Compound & Symmetry & Theory & Energy of formation [eV/atom] \\
\hline
intermetallic Ca₃Cu₄ & Immm, #71 & r2SCAN & -0.1 \\